Computed values

Ir₃Gd₄ (space group I4̄3d) | DFT (PBE) | maximum local magnetic moment 6.93 μ_B | saturation magnetisation μ_0M_s 0.00 T | absolute value of the spin polarization at EF 0.0 % | energy by which FM order is favored over the best competing order -4 meV per magnetic atom
GaVO4 (space group C2221) | r2SCAN+U | cell volume per atom 18.1 Å³ per atom
CuPN₂ (space group R3̄m) | r2SCANh | cell volume per atom 8.9 Å³ per atom
CaMnC (space group P42/mmc) | DFT (r2SCAN) | E_form 0.06 eV/atom